We ran LDA on ZrWS3Te in P3m1 (remark: doubtful: it includes the strain energy of another functional's geometry) and found that its heat of formation is -0.98 eV per atom.
We ran GGA-PBEsol on YbSnWO6 in P4mm and found that its heat of formation is -2.26 eV per atom.
When SnGe in P63mc is calculated with WC, the heat of formation is 0.04 eV per atom.
We ran PBE+D3(BJ) on Ti3Se5Te in P3m1, trigonal and found that its heat of formation is -1.05 eV per atom.
When D023 TiAl3 is calculated with GGA-PBE (remark: doubtful: it includes the strain energy of another functional's geometry), the heat of formation is -0.42 eV per atom. In the lab, TiAl3 (DO22, I4/mmm) shows a formation enthalpy of -146.4 kJ/mol (298 K).
We ran GGA-PBEsol on ZrTaCSi in R3m and found that its heat of formation is -0.61 eV per atom.
We ran LDA on CrW2CN2 in Amm2, orthorhombic and found that its heat of formation is -0.65 eV per atom.
We ran GGA-PBE on Ti3Ni5 in Im-3m, cubic (remark: doubtful: it includes the strain energy of another functional's geometry) and found that its heat of formation is -0.28 eV per atom.
When TiMoS2Se2 in P3m1, trigonal is calculated with LDA, the heat of formation is -1.08 eV per atom.
We ran WC on Ba4HfSnO8 in C2/m, monoclinic and found that its heat of formation is -3.04 eV per atom.
We ran r²SCAN+D4 on AlB7N8 in Pmm2, orthorhombic (remark: doubtful: it includes the strain energy of another functional's geometry) and found that its heat of formation is -1.16 eV per atom.
When In2GaAlP4 in Cm, monoclinic is calculated with WC (remark: doubtful: it includes the strain energy of another functional's geometry), the heat of formation is -0.33 eV per atom.
When Ni4MnCu3 in I4/mmm, tetragonal is calculated with GGA-PBE, the heat of formation is 0.00 eV per atom.
We ran rev-vdW-DF2 on WVSe2Te2 in P3m1, trigonal and found that its heat of formation is -0.39 eV per atom.
We ran GGA-PBEsol on EuGa2 in P6/mmm and found that its heat of formation is -0.60 eV per atom.
When KMgHBr2 in Pmmm is calculated with MACE-MPA-0 (machine-learned potential), the heat of formation is -1.26 eV per atom.